DFT results

Task: estimate the RPBE//rev-vdW-DF2 result for the elementary step *Zn(C2H5) + *RuF5 → *Zn(C2H5)F + *RuF4 on the Ru(0001) surface (remark: further bonds break past the saddle).
Answer: reaction barrier referenced to the separately adsorbed reactants 0.35 eV